With PBEsol on r2SCAN+rVV10 geometries, we obtain for the 10-cation-layer rutile (P42/mnm) TiO2(001) slab in vacuum (double-sided adsorption, 2 NH3 per side per (2×2) cell of 84 Å²) (remark: not checked against measurements; these methods wrongly put other TiO2 phases below rutile) a total energy referenced to the bulk P42/mnm rutile phase and isolated NH3 molecules (T = 0 K) of 225.5 meV per cation. Calculations on monolayer PtSe2 on monolayer GaSe in antiparallel AbbA BaC stacking (stacking listed bottom to top, anions in uppercase, layers strained to a common in-plane lattice constant) with rev-vdW-DF2 (remark: not checked against measurements; sensitive to the choice of valence shells) yield a d_int (distance between the layers' facing atomic planes) of 3.137 Å. Calculations on the gas-phase ion-pair formation e⁻ + Ni(CO)(PMe3) → Ni(PMe3)⁻ (as loosely held pieces) + CO⁺ + e⁻ with r2SCAN-D4//ωB97X-D3(BJ) (remark: not checked against measurements; the double hybrid and the other functionals disagree) yield a 0 K thermochemical limit for the reaction of 16.70 eV. Calculations on interstitial H at the Σ3 (112)[1-10] symmetric tilt grain boundary in L12 Al3Sc (one impurity atom per 1.64 nm²) with r²SCAN (remark: not checked against measurements) yield a segregation energy at the most stable site, relative to an interstitial site in bulk Al3Sc (negative = favourable) of -0.74 eV.